molybdenum diarsenide (space group C2/m, No. 12) was studied in r2SCAN+SOC, where its calculated band gap equals 0.0 eV. In experiments on it, the band gap is 0 eV (a metal, no gap).